Compound  Space group  System  Method  Remark  Result
unsupported 6-cation-layer (100) slab cleaved from ferroelectric o-ZrO₂ (Pca21)  -  c-polar, 1×2 surface cell (51 Å²), clean faces, 1 Nb_Zr + 1 N_O, both at the outermost cation layer  r²SCAN+rVV10  not checked against measurements  average ECN of Nb 4.0; mean Nb bond distance 1.905 Å; average net Bader charge per Nb atom 2.62 e; average number of cations bonded to N 4; mean N bond distance 2.180 Å; average net Bader charge per N atom -1.59 e
monoclinic (P21/c) Hf0.5Zr0.5O2 with Sc on 6.25% of the cation sites and W on 3.12% of the cation sites  -  stress-free, one quasi-random Zr15Hf14Sc2WO64 cell  r²SCAN+rVV10  not checked against measurements  energy relative to the polar orthorhombic Pca2_1 phase -37.2 meV per formula unit
appearance of F⁺ from gaseous OsOF₄ under electron impact (co-products: OsOF₃ + 2 e⁻)  -  -  CCSD(T)//ωB97X-D3(BJ)  not checked against measurements; some of this molecule's thresholds have a large triples correction  0 K thermochemical threshold energy 20.94 eV
adsorbate-free W(110)  -  one impact of a neutral 25 eV H atom, normal impact, in-plane distance from the aim point 0.87 Å for outermost-layer W and 0.84 Å for W at depth 2.1 Å, sample at 0 K, depths referenced to the topmost host atom, negative outward  r²SCAN molecular dynamics  one trajectory, not a mean; leaves out the loss to the electrons, which may be larger  projectile depth d(t = 0.1 fs) -2.71 Å; projectile depth d(t = 1 fs) -2.08 Å; projectile depth d(t = 1.9 fs) -1.45 Å; projectile depth d(t = 2.8 fs) -0.82 Å; projectile depth d(t = 3.8 fs) -0.24 Å; projectile depth d(t = 4.7 fs) 0.22 Å
Zn2SnO4 (P4122) with Al on 6.25% of the Zn sites (1.5×10²¹ cm⁻³)  -  periodic array of neutral dopants, site beside 6 O, at the undoped r2SCAN lattice, site symmetry 2, no spin-orbit coupling  LAK on r²SCAN geometries  not checked against measurements  Fermi velocity relative to that of the undoped band, corrected for supercell zone folding 0.98; spectral weight of the unfolded band at the Fermi surface 99 %; Al contribution to the band at the Fermi level 0.6 %; host band weight on the substitution site before doping (at the Fermi surface) 1.1 %
HfO₂ (polar orthorhombic, No. 29) doped with La and V on 3.12% and 3.12% of the cation sites respectively  -  zero external stress, one special quasi-random Hf₃₀LaVO₆₄ cell, domain-wall-free switching with interchange of the spacer and polar layers  r2SCAN  the same calculation in r2SCAN+rVV10 missed its lab check; another path to the same state is lower; real films switch at far lower fields  intrinsic coercive field from the maximum slope of the switching path, forward 12.7 MV/cm; intrinsic coercive field for backward switching, from the steepest slope of the energy path 11.3 MV/cm
tetragonal Si₂W  No. 139  B substitutional on Si  RPBE  not checked against measurements  formation energy relative to the most stable B site in the extreme Si-rich limit, where a native defect has zero formation energy 0.37 eV
reaction 21/2 [AlH(CH3)2]2(g) + 3 [CuI]3(g) → Cu9Al4(s) + 8 Al(CH3)3(g) + 9 Al(CH3)2I(g) + 21/2 H2(g)  -  -  ωB97M(2) with measured sublimation enthalpies and rev-vdW-DF2's formation energy of the solid  the same calculation in ωB97M-V missed its lab check  enthalpy of reaction at 298 K -1.26 eV
dissociation of TaBr₅* into TaBr₄* and Br* on the Al-terminated Al₃Ta(110) surface precovered with 17.2 Al atoms/nm²  -  supercell area of 1.4 nm²  rev-vdW-DF2  the saddle has no imaginary mode on a rigid slab  Ta-Br bond length in the transition state (breaking bond) 3.46 Å; ZPE correction to E_a,fwd 0.00 eV
methylated silica glass (SiCOH) with equal numbers of methyl groups and Si atoms (simulation cell Si₂₂C₂₂O₃₃H₆₆)  -  one Kr atom, transition-state structure in one cell's limiting constriction, whose centre lies 1.63 Å from the nearest atom of the undistorted network, shortest contact 2.71 Å from guest Kr to host H  r²SCAN+rVV10  the glass is a bond-switching model  largest harmonic wavenumber of the guest species with the host immobilized 90 cm^-1; 2nd highest guest harmonic frequency in the frozen-host approximation 70 cm^-1
breaking of the Al-N bond in a cluster model of AlN, Al(OH)₂(H₂O)-NHAl(OH)₂(H₂O), on reaction with H₂SO₄ in the aqueous phase  -  microsolvated by 3 additional H2O, c(preassociated etchant) = 1 mol/L, entering ligand first adds to the metal center  ωB97M-V/SMD//B3LYP-D4  this method missed its lab check; the metal has fewer neighbors than in many solids, so may react far more easily than its film; the metal may hold too few waters; ωB97M-V's barriers on metals are below measured ones; forms with a further bridge, which can be much lower, were left out  gas-phase electronic term ΔE‡_gas of the Gibbs energy of activation at 25 °C 136.1 kJ mol⁻¹; continuum solvation component of the Gibbs free energy barrier at 25 °C -38.9 kJ mol⁻¹; ΔZPE‡ at 25 °C -19.2 kJ mol⁻¹; thermal contribution to the activation enthalpy (excluding zero-point energy) at 25 °C 0.2 kJ mol⁻¹; entropy term (-TΔS) of the free energy barrier at 25 °C -1.8 kJ mol⁻¹
reaction Cu(P(CH3)3)(acac)* → Cu(CH3C(O)CHC(CH2)O)(P(CH3)3)* + H* on Al-terminated θ-CuAl2(001) precovered with 21.9 Cu per nm²  -  1.83 nm² cell, acac: acetylacetonate  optB88-vdW//rev-vdW-DF2  the same calculation in rev-vdW-DF2 missed its lab check on clean surfaces' barriers; the surface itself rearranges; a bond is so stretched that an adsorbate may be little more than its pieces; the layer rearranges into a lower form than its reference; an adsorbed state may be short-lived; it may split as it lands; counts from the reactant's rearranged layer; the top may be too high, as its layer is in a higher form than the reactant's; the layer is metastable  forward barrier E_a,fwd, referenced to the adsorbed reactant 1.09 eV
beta-N₄Si₃  -  interstitial O neighboring a P substitutional on Si, spin-polarized, total moment 0 μB at charge state +1 and 1 μB at charge state 0, not the lowest-energy structure but a metastable one at charge state +1  HISS  it has rearranged away from the named sites; a lower electronic state was found; the pair isn't bound at some charges; the carrier changes its orbital on the way; one vibration describes it poorly; such barriers missed their lab check, and real ones can be far lower  classical hole capture barrier at charge 0 from the configuration coordinate diagram 0.62 eV
a-HfO₂ with OH coverage of 6.7 nm⁻²  -  surface O atom (bonded to Hf, and to Ta of the adsorbate; 0.1 Å below the adsorbate-free surface's top heavy atom) beside the adsorbed product of the step O-H* + TaCl5 → O-TaCl4* + HCl, coverage = 0.84/nm2  HSE06 ΔSCF on r²SCAN+rVV10 geometries  its lab check passed, but had no case like this; one small patch, and a learned potential made the glass; the product may have lower forms  O 1s core ionization energy (relative to the vacuum level of the surface with no adsorbate, calibrated using one experimental peak) 535.15 eV; ΔBE(O 1s) vs. the substrate peak 0.81 eV
cubic AsB  -  interstitial Cl, q = +1, n_def = 1 × 10²⁰ cm⁻³, no scattering by free carriers  HSE06 (partly with r²SCAN force constants) + T-matrix and Boltzmann transport  the same calculation in r2SCAN missed its lab check on dopants that give free carriers; from a small supercell, whose images affect the defect strongly; rough, as an atom is too loosely held to be harmonic  lattice contribution to the thermal conductivity at 200 K 209 W/(m K); lattice contribution to the thermal conductivity at 400 K 133 W/(m K); lattice contribution to the thermal conductivity at 600 K 107 W/(m K)
clean GaN(101̄0) surface under +1.5% in-plane strain  -  reaction NH3(g) → NH2* + H* (dissociative adsorption; NH2 goes to the Ga atom and H to the N atom) at two bonded surface atoms (bare Ga and bare N), 1.35 nm² supercell  r²SCAN+rVV10  -  interatomic distance of the newly created N-Ga bond in the reaction product 1.86 Å; interatomic distance of the newly created H-N bond in the reaction product 1.02 Å
diamond-cubic Ge  No. 227  substitutional Cu atom, at the measured lattice, charge 0, spin 1/2, about Cs symmetry, nucleus: Ge with 4 Ge at 2.45 to 2.47 Å, 6.12 Å from the atom with the most spin, mean of 4 alike  PBEsol on HSE06 geometries  probably depends on the cell's size; sensitive to the k-mesh; the isotropic part lacks core polarization  ⁷³Ge Fermi contact hyperfine interaction -1.97 MHz; uniaxial part (A∥ − A_iso)/2 of the Ge-73 hyperfine tensor -0.88 MHz
reaction IrCp(CO)2* → Ir(CO)2* + (Cp)* on Ir(111) precovered with 5.6 CO per nm²  -  supercell area of 1.61 nm²  harmonic transition-state theory on RPBE//rev-vdW-DF2  may be too fast, as any rise to the separated fragments isn't counted  decadic logarithm of the reactive sticking coefficient at 300 °C in the absence of blocking by the layer -16.8
MgO  Fm-3m  vacancy of Mg, net spin 1 μB at charge -1 and 0 μB at charge -2  r²SCAN + one-dimensional multiphonon theory with HSE06 coupling  less sure for a partly filled level; from an extrapolated curve; near or past the s-wave limit, so it only shows fast capture; such values missed their lab check badly, and real capture can be far faster  direct multiphonon hole capture cross-section at 300 K, charge state -2 9.9e-14 cm²
Mg diffusion along the coincidence interface of Mo(001) with TiN(001)  -  coincidence-site match of 8:9 surface cells, θ = 45°, TiN strain -0.7%, -0.7%  RPBE  the same calculation in r2SCAN missed its lab check; an idealized interface  sum of migration energy along [010] and any defect formation energy 2.05 eV; sum of migration energy along [1̄00] and any defect formation energy 2.05 eV; minimum activation energy over directions, referenced to bulk diffusion -1.81 eV; segregation-corrected activation energy difference, Q_gb + E_seg − Q_bulk (easiest direction) -2.55 eV
bare Cu(111) slab  -  C atom (in C5H4; bonded to 2 C, and to 2 Cu of the surface) of the adsorbed product of the step C5H5* → C5H4* + H* (earlier: Cp is adsorbed alone), coverage = 1.14/nm2  RPBE ΔSCF on r²SCAN+rVV10 geometries  its lab check passed, but had no case like this; the product may have lower forms  C 1s core-level binding energy (CLBE, Fermi-level reference, aligned to one measured peak) 283.17 eV
In-Ga-Zn oxide (amorphous, 4:2:3 metal atomic ratio)  -  In atom (bonded to 6 O; 3.46 Å from the defect) at an O vacancy holding one H (charge -1; as H on metal; the missing O was bonded to 1 In, 1 Ga and 2 Zn; nearest metals Zn at 1.6 Å, Ga at 1.7 Å, Zn at 2.0 Å, In at 2.6 Å and Zn at 3.2 Å)  HSE06 on r²SCAN geometries  such values missed their lab check, which had only other elements; a learned potential made the glass; it may ionize in a larger cell; metals trap two of the electrons, and in HSE06 such forms are almost never as stable as charge +1  nuclear quadrupole interaction constant C_Q(¹¹⁵In) -174 MHz
MoSi₂(110) surface step SiF₃CH₃(a) → SiF₂CH₃(a) + F(a) (tetragonal phase, Mo/Si-terminated)  -  -  RPBE//rev-vdW-DF2  not checked against measurements  ΔE_r (each adsorbed species calculated separately) 0.07 eV
wurtzite ZnO  P63mc  Cu on Zn's site next to In on Zn's site, charge +1, spin 1/2, about C1 symmetry, nucleus: O with 2 Zn at 1.99 Å, 1 In at 2.03 Å and 1 Cu at 2.14 Å, 2.14 Å from the atom with the most spin  r²SCAN on HSE06 geometries  -  electric quadrupole interaction constant eQV_zz/h of O-17 -2.03 MHz; spin density integrated over the atom's Voronoi cell 0.006 electrons